According to r²SCAN, NbPd2 in Cmcm (on the lattice of NbNi2) has an intrinsic resistivity at 300 K of 19 μΩ cm.

According to GGA-PBEsol, RuPdAlGa in Pmmm has an intrinsic resistivity at 300 K of 8 μΩ cm.